Simulation summary

A15 Cr3Si, -3.6% biaxial strain parallel to (001) by revTPSS => calculated band gap 0.00 eV; vs measured: unstrained Cr3Si (A15, Pm-3n): band gap 0 eV (metallic, no gap)